- Ca5In6 [Immm]: r²SCAN mean atoms-in-molecules (AIM) charge on Ca 1.29 e, mean atoms-in-molecules (AIM) charge on In -1.07 e
- IrPSeS3 [C2/m]: r2SCAN+rVV10 valence-band density-of-states effective mass 2.4 mₑ, VB effective density of states at 300 K 9.3e+19 per cm³, VB1–VB2 splitting 0.14 eV
- YNi5Al7 [Imm2]: r²SCAN colour parameter L* 75, CIE a* 3, yellowness (b*) -1, C*ab 3
- LaNiPdSn2 [P4/nmm]: r²SCAN width of the hyperbolic frequency range 0.00 eV, absorptive part ε2 of the interband dielectric function averaged from 800 to 2500 nm 27